Simulation summary

compound  space group  case  method  volume [Å³/atom]
Y3Sc3Al2N8  R3m  -1.5% uniaxial strain along [1-100]  PET-OMAD-S (machine-learned potential)  11.5
SrMoO3  Imma  biaxially strained by -1.6% in the (001) plane  r2SCAN meta-GGA  12.3
GeAs2  Pa-3  -  PET-OMat-S (machine-learned potential)  21.8
AlGeSb  P-3m1  -  r2SCAN meta-GGA  27.8
BaSrSc2F10  C2  -  PET-MAD-S 1.6 (machine-learned potential)  18.0
Rb2LiAsF6  Fm-3m  -  PET-OMat-S+D3(BJ) (machine-learned potential)  14.9
Zn5S2Se2Te  C2/m  -  r2SCAN meta-GGA  19.5
RaMnSeO6  P312  at a pressure of 6 GPa  GGA-PBEsol  13.3
KAgRuCl6  P312  -  MACE-MPA-0 (machine-learned potential)  30.1
Ba6Se4S  C2/m  +1% biaxial strain in the (100) plane  PET-OMat-S (machine-learned potential)  40.0
AlSe  Fm-3m  -  DFT-LDA  19.3
Hf2VIn  P4/mmm  biaxially strained by +0.5% in the (001) plane  r²SCAN+rVV10  19.5